Computed values

- AlH(CH3)2(ads) → AlH(CH3)(ads) + CH3(ads) on θ-CuAl2(001) (Al termination, CH3 precoverage 6.8 nm⁻²), 1.46 nm² cell: harmonic transition-state theory on optB88-vdW//rev-vdW-DF2 (remark: the same calculation in rev-vdW-DF2 missed its lab check on clean surfaces' barriers; the saddle has no imaginary mode on a rigid slab; the surface itself rearranges; the layer rearranges into a higher form than its reference, and a lower one may exist) log10 of the reaction probability per collision from the gas (300 °C, if the layer doesn't block it) -4.9
- dissociative (e,2e) reaction of gas-phase HCS leading to neutral CH and the S⁺ ion: ωB97M-V//ωB97X-D3(BJ) (remark: not checked against measurements) thermochemical threshold energy at 0 K 16.42 eV